According to MACE-MPA-0 (machine-learned potential), Ge_P (next to 3 Al and 1 Ga) in trigonal Ga₂AlP₂As (space group P3m1) (1 of 8 replaced) has an energy of substitution of 1.53 eV.
At the PBE+D3(BJ) level, monoclinic Sn₂SiGe₃ (010) (space group Cm) (hydrogen-terminated film, 4.2 Å thick) (remark: doubtful: it includes the strain energy of another functional's geometry) shows a surface formation energy with respect to the bulk and H₂ molecules of 0.475 J/m².
At the PET-OMat-S (machine-learned potential) level, Mn2CuSn (space group Ama2) shows a minimum optical phonon frequency ω_min at the Γ point (imaginary modes negative) of 89.02 cm⁻¹.
In the lab, Bi2O2Se (I4/mmm) shows an ionisation energy of 5.1 eV (n-type, valence band level). At the DFT-HSE06 level, a (100)-oriented surface of tetragonal bismuth oxyselenide (Bi₂O₂Se) (space group I4/mmm) (film thickness 3.9 Å) shows an IP of 5.53 eV.
At the DFT-PBE level, the (001) surface of BaAg2SnSe4 (space group I222) (4.3 Å film) shows a surface energy of 0.22 J/m².
At the DFT-PBEsol level, Al substituting for Si (site 3 of 6) in Si6Ge5Sn (space group P3m1) (5.56% Al) shows a near-Fermi-level density of states (DOS, window half-width ≈ 0.4 eV) of 0.092 states/eV per atom.
At the SevenNet-l3i5 (machine-learned potential) level, orthorhombic HfZrTi₂VN₅ (space group Imm2) shows a G_H of 113.0 GPa, an aggregate Young's modulus Y (VRH) of 296.4 GPa, a highest Γ-point phonon frequency of the simulation cell of 587.7 cm⁻¹, an alloy formation enthalpy from the Imm2 parent compounds Zr₂Ti₂VN₅ and Hf₂Ti₂VN₅ of -3.688 meV atom⁻¹, a Poisson's ratio (Voigt–Reuss–Hill average) of 0.312 and a polycrystalline longitudinal elastic wave velocity v_l of 7.321 km/s.
According to PET-MAD-S 1.6 (machine-learned potential), the (010) surface of In4GaSb5 (space group Cm) (7.0 Å film) has a surface energy of 0.50 J/m².
According to revTPSS, a two-dimensional (2D) nanosheet of orthorhombic Sn₂S₃Se (space group Pmc2₁) (number of layers: 1) (remark: doubtful: it includes the strain energy of another functional's geometry) has a formation energy from the elements of -0.48 eV atom⁻¹.
According to DFT-PBEsol, Bi_V in rutile vanadium(IV) oxide (space group P4₂/mnm) (with 12.5% bismuth) has a near-Fermi-level density of states (DOS, window half-width ≈ 0.4 eV) of 0.443 states/eV per atom, an electron spin polarization in an energy window around E_F of 70.28 %, a net magnetic moment of the simulation cell (spin only) of 5.998 μ_B and a maximum site-projected spin moment of 1.026 μ_B.
In the lab, In2O3 (R-3c) shows an optical gap of 3.7 eV (corundum (α)). At the HSE06@PBE level, corundum-type indium sesquioxide shows a calculated band gap of 2.65 eV.
According to DFT-PBEsol, a neutral Zn vacancy (site 4 of 4) in CdZn4S5 (space group Cm) (30-atom cell) has a mean radial shift ⟨Δr⟩ of the defect's first neighbours (negative if inward) of -0.037 angstrom and a largest displacement of a host atom of 0.101 angstrom.